formula & system & theory & remark & result \\
\hline
H-elimination step SiHN(C(CH$_3$)(NCH$_3$))(CH$_3$)(ad) → SiN(C(CH$_3$)(NCH$_3$))(CH$_3$)(ad) + H(ad) on Co(0001) & - & rev-vdW-DF2 & - & Si-H distance in the transition state (breaking bond) 1.99 Å; magnitude of the transition state's imaginary frequency (rigid slab) 533 cm-1; net Bader charge on the adsorbate in the transition state -0.35 e; zero-point correction to the forward barrier -0.11 eV \\
hydroxylated m-ZrO$_2$(-111) surface (4.5 bridging OH/nm²) & Mo(C6H6)2 adsorbed, cell footprint 1.33 nm² & transition-state theory on rev-vdW-DF2//r²SCAN+rVV10 & not checked against measurements; a structure isn't fully relaxed & Arrhenius activation energy of molecular desorption (250 °C) 0.62 eV; log10 of the rate constant of molecular desorption in s⁻¹ (150 °C) 9.0; log10 of the rate constant of molecular desorption in s⁻¹ (250 °C) 10.4; log10 of the rate constant of molecular desorption in s⁻¹ (350 °C) 11.4; log10 of the rate constant of molecular desorption in s⁻¹ (450 °C) 12.0 \\